DFT results

When Ir on Ga's site in InGaZnO4 (space group P2/m) (Ga and Zn ordered in rows, charge +3, spin 1/2, about Cs symmetry, nucleus: O with 1 Ir at 1.92 Å and 3 In at 2.30 to 2.33 Å, 1.92 Å from the atom with the most spin) is calculated with HSE06, the PAW-sphere p spin population of the atom is 0.089 electrons.
We ran RPBE ΔSCF on r²SCAN+rVV10 geometries on a Si atom (in FSi; bonded to F, and to Ni and 2 Si of the surface) of reacted SiF2 (split into FSi (on Ni and Si) and F (on Si)) on clean NiSi(010) surface (indexed in Pnma with b as the shortest axis) (surface coverage 0.89 nm⁻²) (remark: its lab check passed, but had no case like this; the thin slab distorts; the surface is metastable, as it has a lower form; other products may be lower) and found that its Si 2p3/2 binding energy (referenced to the Fermi level, calibrated to one measured line) is 100.01 eV and its XPS chemical shift of Si 2p3/2 from the substrate component is 0.34 eV.